Simulation summary

Ba2NiCu3Si2 [P3m1] by r²SCAN → electrons per atom (filled shells, Ba 5p) 6.0, band centre from the Fermi level (filled shells, Ba 5p) -14.13 eV, electrons per atom (filled shells, Ni 3d) 9.0, band centre from the Fermi level (filled shells, Ni 3d) -1.76 eV, electrons per atom (filled shells, Cu 3d) 9.8, band centre from the Fermi level (filled shells, Cu 3d) -3.56 eV
La2Ni4Sb3P [P-4m2] by r²SCAN → mean Bader basin volume (La) 21.4 Å³, mean Bader basin volume (Ni) 14.6 Å³, mean Bader basin volume (Sb) 23.6 Å³, mean Bader basin volume (P) 19.4 Å³
Zr3Cu5Al6 [Pmmn] by r²SCAN → calculated band gap 0.0 eV
LaRh2In [P63/mmc] by r²SCAN → field gradient Vzz (In) 13.0 ×10²¹ V/m², field gradient's asymmetry (In) 0.00, quadrupole coupling size (In) 243 MHz, highest NQR line (In) 40.6 MHz
InGa3Sn3 [R-3] by HSE06 → calculated band gap 0.0 eV
Zr3Ni2Ru [P4/mmm] by r²SCAN → mean Bader basin volume (Zr) 14.1 Å³, mean Bader basin volume (Ni) 18.3 Å³, mean Bader basin volume (Ru) 21.3 Å³
Sc6AsSe3 [P21/m] by r²SCAN → mean Bader charge (Sc) 1.22 e, mean Bader charge (As) -2.12 e, mean Bader charge (Se) -1.73 e
Ca3Ni2 [Cmmm] by r²SCAN → field gradient Vzz (Ni) 1.22 ×10²¹ V/m², field gradient's asymmetry (Ni) 0.48, quadrupole coupling size (Ni) 4.78 MHz, highest NQR line (Ni) 2.48 MHz